Simulation summary

Compound; Case; Theory; Remark; E(separated products) − E(separated reactants) [eV]
amino-functionalized HfO2(001) (monoclinic phase, μ-NH2 coverage 3.8/nm², μ-OH coverage 3.8/nm²); "reaction [C4H9S]* + HfCl4 → Cl* + [C4H9S]HfCl3 at a full inhibitor layer of butanethiol (bound by BuSH + NH2* → C4H9S* + NH3; 3.8 per nm²), cell footprint 1.06 nm²"; rev-vdW-DF2//r2SCAN+rVV10; "not checked against measurements; the slab has a lower form"; 0.75
amorphous MoO3 with 4.1 OH per nm² (a model of molybdenum's native oxide); "reaction C5H5N* + H2O → C5H5NO + 2 H* at a full inhibitor layer of pyridine (bound by pyridine → C5H4N* + H*; 2.0 per nm²), 1.46 nm² cell"; optB88-vdW//r2SCAN+rVV10; "r2SCAN+rVV10 missed its lab check on layers' densities and losses; its electronic state is in doubt; one patch of a glass that a learned potential made"; 0.92